When La2SbTe3 in P-4m2 is calculated with r2SCAN+rVV10, the rigidity modulus is 33 GPa and the Young's modulus is 85 GPa.